hybrid DFT (HSE06) run on BaMg₂CdAl₂Ge₂O₁₀F₂ (C2) finished: computed band gap = 5.0 eV